Calculated properties

gas-phase dissociation GeCl2(OiPr)⁺ → GeCl(OiPr)⁺ + Cl by ωB97M-V//ωB97X-D3(BJ) (remark: not checked against measurements; the ion is at best metastable) -> dissociation energy at 0 K 3.39 eV